DFT results

compound  system  theory  remark  vibrational frequency in the harmonic approximation [cm-1]  harmonic freq. (deuterated, H → D) [cm-1]
α-quartz SiO2(0001) slab with geminal silanols at 9.7 per nm²  band of the symmetric Si-C stretch of CH3 bonded to Si (mixed with the symmetric Si-O stretch of O bonded to two Si; one mode per cell) at the reacting site after the step O-H* + SiMe3(NMe2) → O-SiMe3* + HNMe2, slab model with a cell area of 1.4 nm²  r2SCAN+rVV10  such values missed their lab check in r2SCAN+rVV10; the product may have lower forms; less sure, as it couples to atoms that were held  602  545